Calculated properties

Task: estimate the PET-MAD-S 1.6 (machine-learned potential) result for strontium nitride fluoride [Fd-3m].
Answer: longitudinal speed of sound in a polycrystal 5.062 km/s, transverse speed of sound in a polycrystal 3.071 km/s and elastic Debye temperature 379.0 K

Q: What does DFT-PBEsol give for NbV2Al3 [C2/m]?
A: The longitudinal speed of sound in a polycrystal is 6.891 km/s, the transverse speed of sound in a polycrystal is 3.661 km/s and the elastic Debye temperature is 496.9 K.

Q: What does DFT-PBEsol give for NaTlSeS2 [Cc]?
A: The longitudinal speed of sound in a polycrystal is 2.655 km/s, the transverse speed of sound in a polycrystal is 1.401 km/s and the elastic Debye temperature is 158.1 K.

Q: What does r²SCAN+rVV10 give for PtGeSe2Te2 [P-1] (remark: doubtful: it relaxed to a cell whose proportions differ from the given one's by over 8%)?
A: The longitudinal speed of sound in a polycrystal is 2.860 km/s, the transverse speed of sound in a polycrystal is 1.643 km/s and the elastic Debye temperature is 186.3 K.

Q: What does MACE-MPA-0 (machine-learned potential) give for Zn2Sc6O [Fm-3m]?
A: The longitudinal speed of sound in a polycrystal is 5.553 km/s, the transverse speed of sound in a polycrystal is 3.106 km/s and the elastic Debye temperature is 386.8 K.

Task: estimate the DFT-PBEsol result for MnTlAl2 [I4/mmm] (remark: not the ground state).
Answer: longitudinal speed of sound in a polycrystal 3.805 km/s, transverse speed of sound in a polycrystal 1.873 km/s and elastic Debye temperature 246.4 K

Task: estimate the MACE-MPA-0 (machine-learned potential) result for Zr6CuAg [Pm-3].
Answer: longitudinal speed of sound in a polycrystal 4.751 km/s, transverse speed of sound in a polycrystal 2.273 km/s and elastic Debye temperature 278.5 K

Q: What does DFT-PBEsol give for Cs2NiPdCoS4 [C2/m]?
A: The longitudinal speed of sound in a polycrystal is 2.755 km/s, the transverse speed of sound in a polycrystal is 1.351 km/s and the elastic Debye temperature is 156.0 K.

Q: What does PET-OMAD-S (machine-learned potential) give for Ba2GaSbO6 [Fm-3m]?
A: The longitudinal speed of sound in a polycrystal is 6.063 km/s, the transverse speed of sound in a polycrystal is 3.504 km/s and the elastic Debye temperature is 491.6 K.

Q: What does DFT-PBEsol give for Zr2PdSi2 [Immm]?
A: The longitudinal speed of sound in a polycrystal is 6.563 km/s, the transverse speed of sound in a polycrystal is 3.787 km/s and the elastic Debye temperature is 490.3 K.

Task: estimate the MACE-MPA-0 (machine-learned potential) result for Nb6GaBi [Pm-3].
Answer: longitudinal speed of sound in a polycrystal 5.351 km/s, transverse speed of sound in a polycrystal 3.057 km/s and elastic Debye temperature 382.1 K

Q: What does HISS give for NaLiSrSiO4 [I-4]?
A: The longitudinal speed of sound in a polycrystal is 6.597 km/s, the transverse speed of sound in a polycrystal is 3.680 km/s and the elastic Debye temperature is 535.7 K.

Q: What does DFT-r2SCAN give for ScRh3C [Pm-3m]?
A: The longitudinal speed of sound in a polycrystal is 6.292 km/s, the transverse speed of sound in a polycrystal is 3.224 km/s and the elastic Debye temperature is 451.2 K.

Q: What does DFT-PBEsol give for Al4Ga2SbAs5 [R3]?
A: The longitudinal speed of sound in a polycrystal is 5.180 km/s, the transverse speed of sound in a polycrystal is 2.922 km/s and the elastic Debye temperature is 336.8 K.

Q: What does DFT-PBEsol give for InGa2Sb2P [Cmc21]?
A: The longitudinal speed of sound in a polycrystal is 4.198 km/s, the transverse speed of sound in a polycrystal is 2.355 km/s and the elastic Debye temperature is 259.5 K.

Q: What does DFT-PBEsol give for NiAuCu2 [R3m]?
A: The longitudinal speed of sound in a polycrystal is 4.547 km/s, the transverse speed of sound in a polycrystal is 2.159 km/s and the elastic Debye temperature is 308.9 K.

Q: What does PET-MAD-S 1.6 (machine-learned potential) give for InMgF3 [Pm-3m]?
A: The longitudinal speed of sound in a polycrystal is 5.019 km/s, the transverse speed of sound in a polycrystal is 2.777 km/s and the elastic Debye temperature is 386.1 K.

Task: estimate the DFT-PBEsol result for Zr2HfN3 [Immm].
Answer: longitudinal speed of sound in a polycrystal 7.167 km/s, transverse speed of sound in a polycrystal 4.125 km/s and elastic Debye temperature 601.3 K

Q: What does DFT (LDA) give for CuAgAl2Se4 [I-4]?
A: The longitudinal speed of sound in a polycrystal is 4.589 km/s, the transverse speed of sound in a polycrystal is 2.215 km/s and the elastic Debye temperature is 264.6 K.

Task: estimate the PET-OMAD-S+D3(BJ) (machine-learned potential) result for half-Heusler TiIrAs.
Answer: longitudinal speed of sound in a polycrystal 5.168 km/s, transverse speed of sound in a polycrystal 2.175 km/s and elastic Debye temperature 287.7 K

Task: estimate the PET-OMat-S (machine-learned potential) result for Al2B4As5P [Cm].
Answer: longitudinal speed of sound in a polycrystal 6.579 km/s, transverse speed of sound in a polycrystal 3.929 km/s and elastic Debye temperature 508.8 K

Q: What does DFT-PBEsol give for MgIn2SeS3 [P1]?
A: The longitudinal speed of sound in a polycrystal is 3.549 km/s, the transverse speed of sound in a polycrystal is 1.966 km/s and the elastic Debye temperature is 221.4 K.

Q: What does DFT-PBEsol give for ZrVCu [Imma]?
A: The longitudinal speed of sound in a polycrystal is 5.431 km/s, the transverse speed of sound in a polycrystal is 2.709 km/s and the elastic Debye temperature is 363.9 K.

Task: estimate the DFT-r2SCAN result for Mg2SnPb3As4 [Pm].
Answer: longitudinal speed of sound in a polycrystal 2.975 km/s, transverse speed of sound in a polycrystal 1.657 km/s and elastic Debye temperature 184.6 K

Task: estimate the PET-OMat-S (machine-learned potential) result for K3SbTe4 [I-43m].
Answer: longitudinal speed of sound in a polycrystal 2.029 km/s, transverse speed of sound in a polycrystal 1.169 km/s and elastic Debye temperature 112.6 K

Task: estimate the DFT-PBEsol result for Ba3Be3As2PH3 [R3].
Answer: longitudinal speed of sound in a polycrystal 4.953 km/s, transverse speed of sound in a polycrystal 3.047 km/s and elastic Debye temperature 386.4 K

Q: What does DFT-PBEsol give for CsRbKAt3 [C2/m]?
A: The longitudinal speed of sound in a polycrystal is 1.843 km/s, the transverse speed of sound in a polycrystal is 0.983 km/s and the elastic Debye temperature is 87.40 K.

Task: estimate the DFT-PBEsol result for Bi4O4TeS [Cmmm] (remark: doubtful: it relaxed to a cell whose proportions differ from the given one's by over 8%).
Answer: longitudinal speed of sound in a polycrystal 3.707 km/s, transverse speed of sound in a polycrystal 1.883 km/s and elastic Debye temperature 236.6 K

Q: What does DFT-PBEsol give for TiNbMoN3 [Cm]?
A: The longitudinal speed of sound in a polycrystal is 9.129 km/s, the transverse speed of sound in a polycrystal is 5.459 km/s and the elastic Debye temperature is 835.9 K.

Task: estimate the GFN1-xTB (tight binding) result for TiRh7 [Fm-3m].
Answer: longitudinal speed of sound in a polycrystal 5.335 km/s, transverse speed of sound in a polycrystal 3.042 km/s and elastic Debye temperature 416.0 K

Task: estimate the DFT-PBEsol result for La4S2TeSeH4 [C2/m].
Answer: longitudinal speed of sound in a polycrystal 4.927 km/s, transverse speed of sound in a polycrystal 2.924 km/s and elastic Debye temperature 362.3 K

Q: What does DFT-PBEsol give for BaSrWAlO6 [F-43m]?
A: The longitudinal speed of sound in a polycrystal is 6.591 km/s, the transverse speed of sound in a polycrystal is 3.738 km/s and the elastic Debye temperature is 542.1 K.